DFT results

OH-terminated α-cristobalite SiO2(101) with 4.9 single Si-OH groups per nm², band of the Si-O stretch of OH bonded to Si (the lower in wavenumber of 2 such; 2 modes per cell) at the reacting site after the step O-SiMe3* + Sn(NMe2)4 → O-Sn(NMe2)3* + SiMe3(NMe2) (earlier: SiMe3(NMe2) binds at O-H and loses NMe2 as HNMe2), 1.6 nm² cell; r2SCAN+rVV10 (remark: such values missed their lab check in r2SCAN+rVV10; the product may have lower forms); intensity-weighted mean harmonic frequency: 908 cm-1; ν̃_harm with H replaced by ²H: 918 cm-1